formula & case & functional & remark & result \\
\hline
N_O in a-InGaZnO$_4$ (cooling rate 270 K/ps) & O site originally coordinated by three Zn (1.89, 1.95, 2.10 Å) and one In (2.17 Å), E$_F$ at the CBM, referenced to ½N$_2$ and ½O$_2$ & HSE06 (relaxed in HSE06) & a learned potential made the glass; not checked against measurements, and a related check on crystals missed; one site in one model & charged-state formation energy (q = +1) 5.35 eV; charged-state formation energy (q = 0) 4.57 eV; charged-state formation energy (q = -1) 3.32 eV \\
aqueous cleavage of the Si-N bond of Si(NH2)3-NHSiH3 (a cluster model of silicon nitride) by water (helped by NH4⁺) & associative attack at 1 molar etchant, with 3 more water molecules included explicitly & r²SCAN-D4/SMD//B3LYP-D4 & this method missed its lab check & Gibbs free energy change at 25 °C from the separated reactants to transition state 4 (H-transfer step) 0.9 kJ/mol; ΔG(INT4) vs. separated reactants (adduct, 25 °C) 0.4 kJ/mol; G(TS5) − G(separated reactants) for H transfer at 25 °C 2.7 kJ/mol; Gibbs free energy of the fifth intermediate (adduct) relative to the separated reactants at 25 °C -4.7 kJ/mol; Gibbs energy of the sixth activated complex (Si-N cleavage) minus the summed Gibbs energies of the isolated reactants at 25 °C 1.3 kJ/mol; ΔG(separated reactants → product complex) at 25 °C -80.6 kJ/mol \\
polar orthorhombic (Pca21) HfO$_2$ with 12.5% Ce on the cation sites, the dopants filling adjacent cation planes in turn, normal to the a axis & variable-cell relaxation to zero stress, Hf$_{28}$Ce$_4$O$_{64}$ supercell & DFT-r2SCAN & not checked against measurements & Hill bulk modulus, B$_H$ 209 GPa; Hill shear modulus, G$_H$ 107 GPa \\
reactant complex (RC) for the ligand-exchange reaction Pt(CH3)2(CO)2 + AlCl3 → Pt(CH3)Cl(CO)2 + Al(CH3)Cl2 in the gas phase & singlet & ωB97X-D3(BJ) & - & Pt-C bond length (bond that breaks during the reaction) 2.07 angstrom; Mayer bond index of the Pt-C bond that the reaction cleaves 0.91; Al-Cl bond length (bond that breaks during the reaction) 2.12 angstrom; Mayer bond index of the Al-Cl bond that the reaction cleaves 1.10; Pt–Cl distance (bond formed in the reaction) 3.55 angstrom; platinum-chlorine bond order from Mayer analysis for the bond that the reaction forms 0.03 \\
low quartz (silicon(IV) oxide) & pair made of a B dopant on a Si site and H in an interstitial position, spin-1/2 center with charge -1 and roughly C1 symmetry & DFT-HSE06 & this charge is never the stable one & sum of B atomic spin populations 0.00 electrons; sum of H atomic spin populations 0.82 electrons; sum of O atomic spin populations 0.18 electrons; sum of Si atomic spin populations 0.00 electrons \\
gas-phase bond cleavage in YHCl$_2$⁻ yielding YCl$_2$ + H⁻ & - & ωB97M-V//ωB97X-D3(BJ) & not checked against measurements & 0 K dissociation energy 3.51 eV \\
an isolated pair of neutral Lu and Os atoms & lowest electronic state found, relative to the separate atoms & scalar-relativistic PBE0 & not checked against measurements; lacks spin-orbit coupling, which matters here & potential energy of interaction with the atoms 1.8 Å apart 0.547 eV; potential energy of interaction with the atoms 2 Å apart -2.515 eV \\
aqueous scission of the silicon–oxygen bond in SiF$_3$-OSi(OH)F$_2$ (a molecular model for SiO$_2$) by HF in the presence of H$_3$O⁺ & 3 additional explicit water molecules, 1 M preassociated etchant, alternative associative pathway, not the lowest path found & PBE0-D3(BJ)/SMD//B3LYP-D4 & this method missed its lab check & Gibbs free energy barrier at 25 °C (largest rise from the reactants or any preceding minimum) 43.0 kJ/mol \\